Computed values

[rev-vdW-DF2//r2SCAN+rVV10] chlorinated α-Al2O3(0001) with 5.1 terminal Cl/nm² and 5.1 bridging OH/nm², reaction O-H* + ZrCp(NMe2)3 → O-Zr(C5H5)(NMe2)2* + HNMe2 (first ligand exchange), 1.37 nm² surface cell (remark: r2SCAN+rVV10 missed its lab check on barriers; a higher saddle may lie on the way; a lower path may exist; the saddle covers only a later part of the step; the saddle covers only part of the step): reverse barrier from an intermediate = 2.85 eV
[HSE06 hybrid DFT] unsaturated bond on a Ge atom bonded to three other Ge atoms, close to the interface of GeO2 on Ge(001), 1.5 Å into the Ge from interface 2, total charge -1, reaction: Ge-H → H in one of that atom's back bonds (remark: one path at one site in one model; not checked against measurements): reverse barrier = 0.34 eV
[RPBE//r2SCAN+rVV10] Si(100)-(2×1), with one NH2 and one H on each dimer, and every NH2 on the same side of the row, etch step (*Si)2(*SiH)Si(NH2) + HCl(g) → (*Si)2(*SiH)SiCl + NH3(g) (HCl replacing NH2), 1.18 nm² cell (remark: r2SCAN+rVV10 missed its lab check on barriers; a higher saddle may lie on the way; the saddle covers only a later part of the step; the saddle covers only part of the step): activation energy of the reverse reaction starting from the adsorbed products = 0.48 eV
[rev-vdW-DF2//r2SCAN+rVV10] pristine monoclinic ZrO2(001), etch step *OH + *OH → *O + H2O(g) (H2O forming from OH and a neighbouring OH; once the site has reacted with 2 HBr), 1.07 nm² surface cell (remark: not checked against measurements; a higher saddle may lie on the way; the initial surface may have a lower form; the product is barely a minimum; the saddle covers only a later part of the step; the saddle covers only part of the step; the surface is metastable, as it has a lower form): activation energy of the reverse reaction, measured from the adsorbed products = 0.01 eV
[HISS] silicon dangling bond with three carbon back bonds near the interface between SiO2 and the polar surfaces of 4H-SiC, 0.8 Å into the 4H-SiC from interface 1, the Si face, (0001), of 4H-SiC against SiO2, total charge +1, reaction: Si-H → H in one of that atom's back bonds (remark: one path at one site in one model; the same calculation in HSE06 missed its lab check): reverse barrier = 0.14 eV
[r2SCAN+rVV10] SiO2/Si0.75Ge0.25(001) interface with the Si0.75Ge0.25 strained to Si, Si dangling bond (backed by two Si and one Ge, a centre of the Pb family) near the interface, 0.9 Å into the Si0.75Ge0.25 from interface 1, total charge 0, reaction: Si-H + H2S → Si-SH + H2 (remark: one path at one site in one model; the products have a lower arrangement; not checked against measurements): reverse barrier = 1.04 eV
[RPBE//r2SCAN+rVV10] clean amorphous HfO2 surface, etch step *HfBr + HBr(g) → *HfBr-Br + H (on 1 O) (HBr splitting its H-Br bond; once the site has reacted with 1 HBr), 1.19 nm² surface cell (remark: not checked against measurements; a barrierless path may exist; a lower path may exist; one patch of a glass that a learned potential made; the product is barely a minimum): reverse barrier = -0.03 eV
[HSE06-D3(BJ)//r2SCAN+rVV10 with a CCSD(T) cluster correction] germanium (100)-(2×1) surface whose dimers each carry one OH and one H, with OH always on the same side of the row, etch step (*Ge)2(*GeH)Ge(OH) + HBr(g) → (*Ge)2(*GeH)GeBr + H2O(g) (HBr replacing OH), Ge centre, initial d(Ge–O) = 1.80 Å, d(Ge–Ge) = 2.44, 2.45, 2.52 Å, breaking the bond initially 1.80 Å long, 1.28 nm² cell (remark: r2SCAN+rVV10 missed its lab check on barriers; a higher saddle may lie on the way; the saddle covers only a later part of the step; the saddle covers only part of the step): activation energy of the reverse reaction starting from the adsorbed products = 0.83 eV
[RPBE] an O dangling bond (backed by two Hf) near the interface of amorphous HfO2 on monolayer MoS2, 1.2 Å into the amorphous HfO2 from interface 1, total charge 0, reaction: O-H → bare O + H on a nearby anion (remark: one path at one site in one model; the products have a lower arrangement; not checked against measurements): reverse barrier = 0.30 eV, reaction energy = 0.44 eV
[HISS] a Si dangling bond (backed by two Si and one O) near the interface of HfO2 on Si(001), 0.4 Å into the Si from interface 1, the upper (001) face of Si against HfO2, total charge 0, reaction: Si-F + H2O → Si-OH + HF (remark: one path at one site in one model; an end point may not be fully relaxed; the climb out of an intermediate well exceeds this barrier; more than one step, with one saddle converged; not checked against measurements): reverse barrier = 0.05 eV
[rev-vdW-DF2//r2SCAN+rVV10] θ-TaN(0001) with Ta termination, bare, etch step NF3(g) → 2 F (each on 3 Ta) + NF (on 3 Ta) (NF3 breaking its N-F bond), 0.89 nm² surface cell (remark: not checked against measurements; the surface is metastable, as it has a lower form): reverse barrier = 10.85 eV
[HSE06 hybrid DFT] an N vacancy near the interface of SiO2 on the polar faces of Al0.25Ga0.75N, 3.9 Å into the Al0.25Ga0.75N from interface 1, the metal face, (0001), of Al0.25Ga0.75N against SiO2, total charge +2, reaction: H in the N vacancy → the vacancy + H on a nearby anion (remark: one path at one site in one model; the products have a lower arrangement; not checked against measurements): reverse barrier = 1.00 eV, reaction energy = 1.11 eV
[RPBE] a regular Si-O bond near the interface of HfO2/nitrided SiO2 on Si(001), 1.4 Å into the amorphous SiO2 from interface 2, the first interface of SiO2 with HfO2, total charge 0, reaction: Si-O + H2O → Si-OH + H-O (remark: one path at one site in one model; not checked against measurements): reverse barrier = 0.47 eV
[HSE06 hybrid DFT] threefold-coordinated As with a dangling bond, bonded to one As, one Ga and one In, near the interface of Al2O3 on the As-terminated In0.5Ga0.5As(001) surface, 1.3 Å into the In0.5Ga0.5As from interface 1, the upper As-terminated (001) face of In0.5Ga0.5As against Al2O3, total charge -1, reaction: As-H → bare As + H in a nearby bond (remark: one path at one site in one model; the bonds that change differ from those named; an end point may not be fully relaxed; may include a change elsewhere in the stack; more than one step, with one saddle converged; the path dips below its end; not checked against measurements): reverse barrier = 0.57 eV
[rev-vdW-DF2//r2SCAN+rVV10] amorphous Si3N4 with 4.3 NH2 and 4.3 NH per nm², etch step (*N)3Si(NH2) + HCl(g) → (*N)2SiCl(NH2) + *NH (HCl breaking the Si-N back bond), initial Si site coordination: 4 N at 1.73/1.73/1.79/1.79 Å, A_cell = 1.16 nm² (remark: r2SCAN+rVV10 missed its lab check on barriers; a higher saddle may lie on the way; its edge-sharing tetrahedra may be unusually reactive; one patch of a glass that a learned potential made; one site of one small amorphous model; the saddle covers only a later part of the step; the saddle covers only part of the step; the surface is metastable, as it has a lower form): reverse barrier = 0.02 eV
[r2SCAN+rVV10] AlN(10-10) with all top-layer Al and N atoms singly terminated by NH2 and H, respectively, etch step *Al + *NH + HF(g) + HF(g) → *Al-F + *NH-H + HF(g) (HF splitting its H-F bond over Al and NH, with a second HF as the proton's relay), 0.93 nm² surface cell (remark: not checked against measurements; a higher saddle may lie on the way; other bonds change too; the saddle covers only a later part of the step; the saddle covers only part of the step): activation energy of the reverse reaction starting from the adsorbed products = 0.08 eV
[HSE06-D3(BJ)//r2SCAN+rVV10] GaN(0001) (0.75 ML NH2 + 0.25 ML NH3, occupying all Ga top sites), etch step *Ga + *NH2 + HBr(g) → *Ga-Br + NH3(g) (HBr turning NH2 into NH3), 1.05 nm² surface cell (remark: not checked against measurements; a higher saddle may lie on the way; the polar slab has an unscreened field; the saddle covers only a later part of the step; the saddle covers only part of the step; the saddle may be that of another motion): activation energy of the reverse reaction, measured from the adsorbed products = 0.91 eV
[r2SCAN+rVV10] clean, OH-free siloxane surface of α-quartz SiO2(0001), reaction ZrCp(NMe2)3 → Zr(C5H5)(NMe2)2* + NMe2* (dissociative adsorption), 1.44 nm² supercell (remark: this method missed its lab check on barriers; another bond may react more easily; may be largely strain; the saddle may be that of another motion): reverse barrier from an intermediate = 0.08 eV
[r2SCAN meta-GGA] near-interface N vacancy in Al2O3/Al0.25Ga0.75N(0001), 6.1 Å into the Al0.25Ga0.75N from interface 2, the N face, (000-1), of Al0.25Ga0.75N against Al2O3, total charge +1, reaction: the N vacancy + H2 → 2 H on its cations (remark: one path at one site in one model; the H2 is bound to the site; a doubtful saddle; no saddle lies above both ends; not checked against measurements): reverse barrier = 1.85 eV
[r2SCAN+rVV10] vacant oxygen site near the boundary between amorphous SiO2 and the (-201) face of β-phase Ga2O3, 1.7 Å into the β-Ga2O3 from interface 1, total charge 0, reaction: the O vacancy + H2 → 2 H on its cations (remark: one path at one site in one model; not checked against measurements): reverse barrier = 1.94 eV
[r2SCAN meta-GGA] single oxygen vacancy near the interface between (100)-oriented orthorhombic Hf0.5Zr0.5O2 and the amorphous Al2O3 beneath it, 0.1 Å into the orthorhombic Hf0.5Zr0.5O2 from interface 2, total charge +1, reaction: H in the O vacancy → the vacancy + H on a nearby anion (remark: one path at one site in one model; the products have a lower arrangement; not checked against measurements): reverse barrier = 0.39 eV
[RPBE//r2SCAN+rVV10] Si0.5Ge0.5(100)-(2×1), with one Cl on each dimer atom, etch step (*Si)GeCl3 → *SiCl + GeCl2(g) (GeCl2 leaving; once the site has reacted with 2 HCl), at the Ge that starts bonded to Cl at 2.15, Cl at 2.15, Cl at 2.15 and Si at 2.43 Å, whose 2.15 Å bond breaks, whose 2.43 Å bond breaks, 1.22 nm² cell (remark: r2SCAN+rVV10 missed its lab check on barriers; includes the strain of a crowded layer; may include the relief of strain in an etched pit; one random arrangement of the alloy): activation energy of the reverse reaction starting from the adsorbed products = 1.70 eV
[HISS] O-vacancy defect near the interface between SiO2 and Ge(001), 0.5 Å into the amorphous SiO2 from interface 1, total charge 0, reaction: Si-Ge + H2 → Si-H + H-Ge (remark: one path at one site in one model; an end point may not be fully relaxed; may include a change elsewhere in the stack; more than one step, with one saddle converged; not checked against measurements): reverse barrier = 1.91 eV
[rev-vdW-DF2//r2SCAN+rVV10] bare a-InGaZnO4, etch step COF2(g) → COF (on 1 Ga and 1 O) + F (on 2 Zn), with the surface's O-Ga and In-O formed (COF2 breaking its C-F bond), 1.16 nm² surface cell (remark: not checked against measurements; a higher saddle may lie on the way; one patch of a glass that a learned potential made; the path starts from an adduct; the saddle covers only a later part of the step; the saddle covers only part of the step): reverse barrier = 0.77 eV
[r2SCAN+rVV10] fluorinated β-Ga2O3(010) with 2.9 terminal and 8.7 bridging F per nm², etch step *GaF2 + *O + HF(g) + H2O(g) → *GaF2-F + *O-H + H2O(g) (HF splitting its H-F bond over GaF2 and O, with H2O as the proton's relay), at a site with one Ga that starts bonded to F at 1.75, F at 1.99, O at 1.87, O at 1.87 and O at 2.05 Å, 1.37 nm² cell (remark: not checked against measurements; a barrierless path may exist; a higher saddle may lie on the way; the product is barely a minimum; the surface is metastable, as it has a lower form): activation energy of the reverse reaction starting from the adsorbed products = 0.00 eV
[HSE06-D3(BJ)//r2SCAN+rVV10] (111)B-oriented InAs with a clean 2×2 surface, reaction Ga(C2H5)3(g) → Ga(C2H5)2* + C2H5* (dissociative adsorption) at two atoms of one trimer (bare As and bare As), 1.92 nm² surface cell (remark: r2SCAN+rVV10 missed its lab check on barriers; other bonds change too): reverse barrier = 0.86 eV
[r2SCAN+rVV10] clean GaAs(110) surface, etch step COF2(g) → COF (on 1 As) + F (on 1 Ga) (COF2 breaking its C-F bond), 1.35 nm² surface cell (remark: not checked against measurements; the path starts from an adduct; the saddle covers only a later part of the step; the saddle covers only part of the step): reverse barrier = 0.62 eV
[RPBE//r2SCAN+rVV10] otherwise hydrogen-covered (11-20) face of 4H-SiC, reaction AlCl3(g) → AlCl2* + Cl* (dissociative adsorption; AlCl2 goes to the C atom and Cl to the Si atom) at two bonded surface atoms (bare Si and bare C), 1.07 nm² supercell (remark: r2SCAN+rVV10 missed its lab check on barriers; a higher saddle may lie on the way; the saddle covers only a later part of the step; the saddle covers only part of the step): reverse barrier = 0.04 eV
[HSE06 hybrid DFT] a C dangling bond (backed by three Si) near the interface of Al2O3 on 4H-SiC(0001), 0.9 Å into the 4H-SiC from interface 2, the C face, (000-1), of 4H-SiC against Al2O3, total charge +1, reaction: C-H → bare C + H in a nearby bond (remark: one path at one site in one model; the bonds that change differ from those named; this method missed its lab check): reverse barrier = 2.60 eV
[RPBE] V_O near the a-HfO2/a-SiO2 interface, model 2, 1.2 Å into the amorphous SiO2 from interface 1, total charge 0, reaction: Si-Si + HF → Si-F + H-Si (remark: one path at one site in one model; an end point may not be fully relaxed; may include a change elsewhere in the stack; the products have a lower arrangement; not checked against measurements): reverse barrier = 1.63 eV
[HISS] a regular Si-Si bond near the interface of SiO2 on Si(001) (model 2), 1.9 Å into the Si from interface 1, total charge 0, reaction: Si-Si + NH3 → Si-NH2 + H-Si (remark: one path at one site in one model; an end point may not be fully relaxed; more than one step, with one saddle converged; not checked against measurements): reverse barrier = 2.17 eV
[HISS] As dangling bond (back-bonded to two Ga) near the Al2O3/As-terminated GaAs(001) interface, 0.7 Å into the GaAs from interface 1, the upper As-terminated (001) face of GaAs against Al2O3, total charge +1, reaction: As-H → bare As + H in a nearby bond (remark: one path at one site in one model; a route with other bond changes is lower; the bonds that change differ from those named; not checked against measurements): reverse barrier = 0.84 eV